Crystal, Symmetry, System, Functional, Remark, Result
clean Si(001)-2×1, -, "band of the As-H stretch of AsH2 bonded to Ge (the higher in wavenumber of 2 such; one mode per cell) at the reacting site after the step AsH3(g) → AsH2* + H* (at neighbouring atoms of two dimers in one row (bare Ge and bare Ge)), 2.4 nm² cell", rev-vdW-DF2, not checked against measurements; the product may have lower forms, I_IR per cell (E ⊥ surface) 3.4 km/mol
"Sn-doped, O-deficient polar orthorhombic Pca2_1 Hf0.5Zr0.5O2 with Sn on 6.25% of cation sites and uncompensated vacancies on 1.56% of O sites", -, "0 GPa, Hf15Zr15Sn2O63 quasirandom supercell, single configuration", r2SCAN+rVV10, -, mean q_B(Sn) 2.03 e; mean q_B(Hf) 2.73 e; mean q_B(Zr) 2.69 e; mean q_B(O) -1.35 e
WSi2 (tungsten silicide), I4/mmm, "unsupported (110) film with a thickness of 0.68 nm, made, 3 atomic layers thick, top surface covered by an ordered fluorine overlayer at 5.6 atoms nm⁻², T = 300 K, current ∥ [1-1-1]", PBEsol on rescaled r2SCAN geometries, not checked against measurements, ballistic conductance per unit width at E − E_F = -0.2 eV 3.51 G₀/nm; ballistic conductance per unit width at E − E_F = -0.1 eV 5.20 G₀/nm; ballistic conductance per unit width at E − E_F = +0.1 eV 4.70 G₀/nm; ballistic conductance per unit width at E − E_F = +0.2 eV 4.05 G₀/nm
gaseous GeMe(NH2), -, name: amido(methyl)germanium, B2GP-PLYP-D3(BJ)//ωB97X-D3(BJ), not checked against measurements; more diffuse functions might bind the anion more; the ion is at best metastable, adiabatic electron affinity EA_ad -0.08 eV; anion VDE 0.19 eV
intermetallic LaMgAg, P-62m, r2SCAN lattice parameters and atomic positions, HSE06 hybrid DFT, -, "product of bulk resistivity and electron mean free path for current along a, with constant mean free path 22.1 ×10⁻¹⁶ Ω m²; product of bulk resistivity and electron mean free path for current along c, with constant mean free path 10.5 ×10⁻¹⁶ Ω m²; resistivity × mean free path (constant MFP, based on direction-averaged conductivity) 16.1 ×10⁻¹⁶ Ω m²"
bare W(110), -, "ordered monolayer of the carboxylic acid C13H26O2 (R-COOH → RCOO* + ½ H2, R = dodecyl)", r2SCAN+rVV10 on rev-vdW-DF2 geometries, "this kind of calculation missed its lab check; at one density or more, a carboxylate has bent over, and binds through its carbon too; at one density or more, a packing with broken molecules is lower, so the layer may not last", "packing density with the lowest energy per molecule among 3.54, 4.04 and 4.72 3.54 molecules/nm²"
intermetallic Li2RhIn, F-43m, -, DFT (PBEsol), -, a-axis lattice constant 6.227 Å
amorphous In2O3, -, "In atom (bonded to 6 O; to 5 O without the defect; 2.89 Å from the defect) at interstitial H (charge +1; as a hydroxyl; nearest metals In at 2.4 Å, In at 2.4 Å, In at 2.8 Å, In at 2.9 Å and In at 3.3 Å)", r2SCAN meta-GGA, "such values missed their lab check, which had only other elements; a learned potential made the glass; the sign means little, as η is near 1", nuclear quadrupole interaction constant C_Q(¹¹⁵In) 177 MHz; η_Q 0.91
bare Cu(111) surface, -, "reaction [C6H6N]* + SiH2I2 → I* + [C6H6N]SiH2I at a full inhibitor layer of aniline (bound by aniline → C6H6N* + ½ H2; 5.4 per nm²), less one molecule per cell,, A = 1.48 nm² per cell", r2SCAN+rVV10, not checked against measurements, adsorbed-product state energy with respect to the isolated reactants -2.12 eV; E(separated products) − E(separated reactants) -1.52 eV
the reaction chd* → cyclo[CH2CHCHCHCHCH]* + H* on C49-TiSi2(021), -, "chd: 1,3-cyclohexadiene", non-spin-polarized r2SCAN+rVV10//rev-vdW-DF2, the same calculation in rev-vdW-DF2 missed its lab check; these minima needn't be the lowest, forward E_b with the local minimum just ahead of the TS on the path as initial state 0.101 eV; reverse barrier from the local minimum just after the transition state 0.564 eV
an extra Bi atom in fluorosilicate glass (SiOF) with 7% F, -, "charge +3, Fermi level at mid-gap, mean over cells' lowest sites", r2SCAN meta-GGA, not checked against measurements; the glass is a bond-switching model, heat of solution relative to bulk Bi 7.67 eV; insertion energy relative to an isolated Bi atom 5.39 eV
protonolysis reaction SiHCl3(g) + CH3CH(CH3)OH(g) → SiCl3OCH(CH3)2(g) + H2(g), -, -, PBE0-D3(BJ)//ωB97X-D3(BJ), -, reaction enthalpy ΔH_r (298 K) -101.4 kJ mol⁻¹
*NHN → *NH + *N over Ru(10-15), -, -, harmonic transition-state theory on rev-vdW-DF2, this method missed its lab check on barriers, lg(k_fwd/s⁻¹) at 200 °C 10.3; lg(k_fwd/s⁻¹) at 300 °C 10.8; lg(k_fwd/s⁻¹) at 400 °C 11.2; log10 of the backward rate constant in site⁻¹ s⁻¹ at 300 °C and unit coverages -0.4
the reaction Al(CH3CH(CH2)CH3)2(Cp)* → Al(CH3CH(CH2)CH3)2* + (Cp)* on Al/Sc-terminated Al3Sc(111), -, -, r2SCAN+rVV10//rev-vdW-DF2, this method puts whole depositions too far uphill, reaction energy with each species adsorbed separately -1.20 eV
the gas-phase dissociative electron attachment e⁻ + TiCpH3 → TiH3⁻ + Cp, -, -, r2SCAN-D4//ωB97X-D3(BJ), not checked against measurements, 0 K thermochemical limit for the reaction 2.84 eV
hydroxylated α-cristobalite SiO2(101) with 4.9 single silanols per nm², -, "reaction O-Sn(NMe2)3* + OH → O-Sn(NMe2)2(NMeCH2)* + H2O (hydrogen abstraction by a radical; following O-H* + Sn(NMe2)4 → O-Sn(NMe2)3* + HNMe2; the grafted Sn is bonded to one O of the surface), A = 1.63 nm² per surface cell", r2SCAN+rVV10, not checked against measurements; depends on whether the radical takes a hydrogen bond; the surface has already gained unpaired spins, "ΔE‡ (from the adsorbed state) 0.70 eV; ΔE‡_overall, largest rise from any state to a subsequent one, desorption step included 0.97 eV"